| compound | symmetry | system | theory | remark | result |
|---|---|---|---|---|---|
| unpassivated β-Ga2O3 (010) surface | - | etch step *GaCl2 + HCl(g) → *GaCl2-Cl + H (on 1 O), where Cl is shared with Ga (HCl splitting its H-Cl bond; once the site has reacted with 2 HCl), 1.37 nm² surface cell | RPBE//r2SCAN+rVV10 | not checked against measurements; other bonds change too; the surface is metastable, as it has a lower form | ΔE (separated reactants → product) -1.01 eV |
| Ti at an Ta site in a-Ta50N32O18 | - | site average | PBEsol on r2SCAN geometries | not checked against measurements; a learned potential made the glass; sites were chosen for an easy hop of the host's atom | attractive interaction energy with a neighbouring Ta vacancy (negative if repulsive) -0.03 eV; ΔQ relative to Ta self-diffusion (ΔE_m − E_b, vacancy mechanism, E_b > 0 for attraction) -0.28 eV |
| wurtzite-phase GaN(0001) capacitor with NbO2-terminated SrNbO3(001) top and bottom electrodes shorted together | - | 8 cation planes, cubic perovskite SrNbO3 electrodes strained to the film, single domain | r2SCAN+rVV10 | not checked against measurements; an interface reacted; sensitive to the k-mesh | E_z in the film (+z along the out-of-plane polarization) 1.1 MV/cm |
| tetragonal strontium titanate | - | point defect Cr_Ti, q = +1, S = 1/2, approximately C1 symmetry | r2SCAN on HSE06 geometries | some of the distortion may be the host's own | total chromium spin population 1.01 electrons; total oxygen spin population -0.03 electrons; total strontium spin population 0.00 electrons; total titanium spin population 0.02 electrons |
| SiCl4 adsorbed on the Ni/Si-terminated (111) surface of NiSi precovered with 0.6 iPr-dad per nm² | - | 1.54 nm² cell, iPr-dad: 1,4-diisopropyl-1,4-diazabutadiene | optB88-vdW//rev-vdW-DF2 | the same calculation in rev-vdW-DF2 missed its lab check on clean surfaces | adsorption energy (negative values indicate binding) -0.66 eV |
| hydroxylated monoclinic HfO2(-111), with 2.3 terminal OH and 2.3 bridging OH per nm² | - | surface O atom (bonded to 3 Hf, and to Zr of the adsorbate; 1.2 Å below the adsorbate-free surface's top heavy atom) beside the adsorbed product of the step O-Zr(C5H5)(NMe2)2* + H2O → O-Zr(C5H5)(NMe2)(OH)* + HNMe2 (earlier: ZrCp(NMe2)3 binds at O-H and loses NMe2 as HNMe2), coverage 0.76 per nm² | HSE06 ΔSCF on r2SCAN+rVV10 geometries | its lab check passed, but had no case like this; the product may have lower forms | O 1s binding energy (referenced to the vacuum level of the adsorbate-free surface, calibrated to one measured line) 535.15 eV; O 1s binding energy shift relative to the substrate peak -0.05 eV |
| cubic diamond (carbon) | - | N_C–Al_C, charge -1, spin 1/2, about Cs symmetry, nucleus: C with 4 C at 1.53 to 1.55 Å, 2.36 Å from the atom with the most spin | HSE06 | - | ¹³C hyperfine tensor eigenvalue with the smallest absolute value 18.4 MHz; ¹³C hyperfine tensor eigenvalue with the second-largest absolute value 19.0 MHz; A(¹³C) principal value (largest in magnitude) 23.4 MHz; core-polarization correction to the ¹³C Fermi-contact hyperfine coupling -0.85 MHz |
| normal spinel magnesium aluminate | - | point defect Mn_Mg | DD-RSH-CAM | this charge state isn't settled | d_NN(Mn–O) at q = 0 2.00 angstrom; Δr(Mn) from the lattice site, q = 0 0.00 angstrom |
| Ni(CO)4/Ni2Al3(10-11) (Al-terminated) | - | - | rev-vdW-DF2 | this method missed its lab check on binding energies | adsorption free energy in the harmonic approximation at 200 °C and 10 Pa -0.69 eV; adsorption free energy in the harmonic approximation at 300 °C and 10 Pa -0.38 eV; adsorption free energy in the harmonic approximation at 400 °C and 10 Pa -0.07 eV |
| SiH2(NHtBu)2 adsorbed on bare rutile TiO2(110) | - | 0.65 intact molecules per nm² | RPBE-D3//r2SCAN+rVV10 | not checked against measurements; depends on the slab's thickness; at best metastable, as a reacted form is lower in r2SCAN+rVV10 | E_ads (negative for stable adsorption) -1.83 eV |
| baddeleyite (zirconia) | - | Ta_Zr–Sc_Zr, charge -1, spin 1/2, about C1 symmetry, nucleus: O with 1 Zr at 2.02 Å, 1 Ta at 2.03 Å and 1 Sc at 2.17 Å, 2.03 Å from the atom with the most spin | DD-PBE0 on HSE06 geometries | - | ¹⁷O A_iso 4.82 MHz; A_dip(¹⁷O) (A∥ = A_iso + 2A_dip) -2.63 MHz; eQV_zz/h at the ¹⁷O nucleus -1.43 MHz; ∫(ρ↑ − ρ↓) dV over the atom's Voronoi cell 0.033 electrons |
| amorphous In-Ga oxide (In:Ga = 3:1) | - | O atom (bonded to 3 In and 1 Ga; 3.08 Å from the defect) at an O vacancy holding two H (charge 0; as two H on metals; the missing O was bonded to 3 In and 1 Ga; nearest metals Ga at 2.1 Å, In at 2.2 Å, In at 2.2 Å, In at 2.3 Å and In at 3.6 Å) | LAK on r2SCAN geometries | such values missed their lab check; a learned potential made the glass | ¹⁷O quadrupolar coupling constant C_Q 2.57 MHz |
| TS2 (In(OH)2(H2O)-NHIn(OH)2(H2O) + HF, In–N cleavage, InN cluster model, aq.) | - | 3 further explicit waters, etchant at 1 mol/L, a path on which the metal first binds the new group; at this point: In-N breaks and H transfer | B3LYP-D4/C-PCM | - | imaginary frequency (absolute value) 145 cm⁻¹ |
| Ca-doped layered hexagonal ZnS (25% of cation sites, layers held flat) | - | relaxed lattice parameters and positions (zero stress), one Zn36Ca12S48 SQS, no configurational averaging | r2SCAN | not checked against measurements | cell parameter a 4.139 angstrom; c-axis lattice constant 5.827 angstrom |
| iron monoaluminide (FeAl) | #221 | mode I cleavage on (211), interlayer spacing 1.16 Å at the cut, mixed Fe/Al termination on both faces | r2SCAN+rVV10 on r2SCAN geometries | not checked against measurements | sum of the unrelaxed surface energies of the two cleavage faces (γ_1 + γ_2) 6.68 J/m2; σ_max of the rigid traction–separation curve (estimated at the r²SCAN peak position) 39.6 GPa |
| ruthenium (Ru) | #194 | cleavage along a (0001) plane doped with Y at Ru sites, 3.95 Y atoms/nm² (1 per 4 primitive surface cells), charge-neutral supercell, cleaved between atomic layers 2.13 Å apart | r2SCAN | not checked against measurements | W_sep(with Y) − W_sep(pure) per Y atom for rigid cleavage -1.38 eV; ideal cleavage strength (rigid separation) 32.3 GPa; relative change in maximum cleavage stress compared with the pristine crystal -18.4 % |
| Ge–O bond scission in Ge(OH)-OGeOH, a molecular model of GeO, via acidic hydrolysis with H3O⁺ in water | - | plus 3 explicit H2O, etchant conc. 1 M, proceeding associatively | r2SCAN-D4/SMD//B3LYP-D4 | this method missed its lab check | overall free-energy barrier ΔG‡ (25 °C, largest climb from the reactants or any earlier minimum) 36.8 kJ/mol; lg(k/s⁻¹) per bond from Eyring theory at 25 °C and c(etchant) = 1 mol/L 6.3 |
| GaAs (001) (beta2(2x4) reconstruction, otherwise clean) | - | reaction SiH3* → SiH2* + H* (decomposition of an adsorbed fragment; the group's H moves to a surface As atom that is three or more bonds from its site, and its Si atom bonds to a surface Ga atom that is two bonds from its site) at a threefold atom at the trench's edge and the dimer atom that it bears (Ga-SiH3 and As-H), 2.55 nm² surface cell | r2SCAN+rVV10 | this method missed its lab check on barriers | reaction barrier 1.73 eV; activation energy for the back reaction 0.83 eV |
| boron nitride (BN) | #216 | point defect Mn_B, charge +1, spin 1/2, about D2d symmetry, nucleus: N with 3 B at 1.55 to 1.57 Å and 1 Mn at 1.75 Å, 1.75 Å from the atom with the most spin, mean of 4 alike | DD-PBE0 on HSE06 geometries | the sign means little, as η is near 1 | ¹⁴N quadrupole coupling constant e²qQ/h -0.21 MHz |
| Si(100)-(2×1), with one Cl on each dimer atom | - | etch step (*Si)2(*SiCl)SnCl + Cl2(g) → (*Si)2SnCl2 + *SiCl2 (Cl2 breaking the Sn-Si dimer bond; Sn in place of the reacting Si atom), 1.18 nm² cell | r2SCAN+rVV10 | its k-points omit Γ, so the gap may be too wide | slab valence band maximum (VBM) including surface states, relative to vacuum, before reaction -6.24 eV; lowest unoccupied level of the slab relative to the vacuum level before reaction -4.77 eV |
| hydroxylated bixbyite Y2O3(111) surface with 3.1 bridging OH/nm² | - | band of the antisymmetric Mo-O stretch of O bonded to Mo and Y (2 modes per cell) at the reacting site after the step O-H* + MoO2Cl2 → O-MoO2Cl* + HCl, cell area 1.9 nm² | PBEsol | not checked against measurements; the product may have lower forms; rough, from few k-points | IR band intensity per simulation cell (sum over both field directions parallel to the surface) 860 km/mol |
| defect complex of N_O and F near the interface of amorphous HfO2 on amorphous In2O3 | - | 0.6 Å from interface 1 on the amorphous In2O3 side | HSE06 | one site in one model; includes a wider rearrangement of the stack; not checked against measurements | energy required to remove the F atom to a free neutral atom at fixed defect charge +2 3.42 eV |
| reaction 5 MoOCl4(g) + 8 SiH3N(CH3)2(g) → Mo5Si3(s) + 5 SiCl4(g) + 3 CH3NCH2(g) + 5 HCN(g) + 5 CO(g) + 26 H2(g) | - | - | RPBE//rev-vdW-DF2 | this method missed its lab check, putting depositions too far uphill | reaction energy (electronic) 9.08 eV; ΔG at 200 °C with each gas at 1 bar -13.43 eV; ΔG at 300 °C with each gas at 1 bar -17.25 eV; ΔG at 400 °C with each gas at 1 bar -21.11 eV |
| bilayer of GaSe-type GaInS2 (S-Ga-In-S from the bottom) on SnS2 in AbC CaaC stacking | - | atomic planes listed from the bottom, A/B/C for anions, layers strained to share one in-plane unit cell | HSE06-D3(BJ) on r2SCAN+rVV10 geometries | not checked against measurements; sensitive to the layer spacing, which this method didn't relax | energy relative to AbC AbbA stacking 108.13 meV per unit cell |
| an O vacancy near the interface of amorphous Al2O3 on amorphous SiO2 | - | 0.9 Å into the amorphous SiO2 from interface 1, total charge 0, reaction: Si-Si + HF → Si-F + H-Si | r2SCAN | one path at one site in one model; not checked against measurements | forward activation energy 1.82 eV; barrier height for the reverse reaction 1.87 eV; energy of reaction (final minus initial state) -0.05 eV |
| 2H-stacked MoS2 (P63/mmc) in which vanadium substitutes for 3.12% of the molybdenum atoms (impurity density 5.8×10²⁰ cm⁻³) | - | layered bulk crystal, periodic neutral dopants, pristine r2SCAN+rVV10 cell, no SOC | HSE06 on r2SCAN+rVV10 geometries | this method missed its lab check | optical effective mass of holes m*_opt 0.772 m_0; unscreened Drude plasma energy 1.01 eV |
| amorphous InGaZnO_x (In/Ga/Zn molar ratio 1/1/2) | - | O atom (bonded to 1 In, 1 Ga and 1 Zn; 2.75 Å from the defect) at an O vacancy (charge +2; the missing O was bonded to 1 Ga and 3 Zn; nearest metals Zn at 2.2 Å, Zn at 2.3 Å, Zn at 2.3 Å, Ga at 2.7 Å and Zn at 3.2 Å) | LAK on r2SCAN geometries | such values missed their lab check; a learned potential made the glass | ¹⁷O quadrupolar coupling constant C_Q 3.00 MHz |
| α-alumina | - | Zr_Al–Mg_Al, charge -1, spin 1/2, about C1 symmetry, nucleus: O with 3 Al at 1.80 to 1.95 Å and 1 Zr at 2.09 Å, 2.09 Å from the atom with the most spin | HSE06 | - | ¹⁷O A_iso 0.25 MHz; A_dip(¹⁷O) (A∥ = A_iso + 2A_dip) -5.86 MHz; eQV_zz/h at the ¹⁷O nucleus 2.31 MHz; EFG asymmetry parameter η 0.33; ∫(ρ↑ − ρ↓) dV over the atom's Voronoi cell 0.065 electrons; p-orbital spin population in the atom's PAW sphere 0.014 electrons |
| second transition state in the aqueous cleavage of the Si-O bond of SiF3-OSn(OH)3 (a cluster model of a silicate of Sn) by HF with H3O⁺ | - | 3 further explicit waters, etchant at 1 mol/L, its parts already together, associative path; at this point: H transfer | B3LYP-D4/C-PCM | - | internuclear distance of the scissile Si–O bond to the leaving group 1.678 angstrom; imaginary frequency (absolute value) 529 cm⁻¹ |
| cubic scandium oxide | #206 | helium interstitial migration, path: the lowest for long-range travel, charge 0 | HSE06 | not checked against measurements | activation energy for migration 1.10 eV; migration volume ΔV_m = ∂E_m/∂P 2.2 Å^3; biaxial strain sensitivity of the activation energy for migration, (001) plane, tension positive, signed minimum over orientations -45 meV/%; maximum ∂E_m/∂ε_biax over orientations, (001) plane, tensile strain positive 3 meV/%; min. dE_m/dε over orientations (uniaxial stress ∥ [110], tensile ε > 0) -45 meV/%; max. dE_m/dε over orientations (uniaxial stress ∥ [110], tensile ε > 0) 11 meV/% |
| elementary step cyclo[C(CH2CH3)(SiH)CHCHCHCH]* → C5H4Et* + SiH* on the CoSi2(110) surface terminated by both cobalt and silicon | - | - | RPBE//rev-vdW-DF2 | not checked against measurements | ΔE of reaction with adsorbates at infinite separation -0.56 eV |
| reaction MoO2Br2(g) + 5/3 BH3(g) → Mo(s) + 2/3 BBr3(g) + BH2OH(g) + H2O(g) | - | - | r2SCAN+rVV10//rev-vdW-DF2 | this method missed its lab check, putting depositions too far uphill | reaction energy (electronic) -2.34 eV; ΔG at 200 °C with each gas at 1 bar -2.03 eV; ΔG at 300 °C with each gas at 1 bar -2.02 eV; ΔG at 400 °C with each gas at 1 bar -2.00 eV |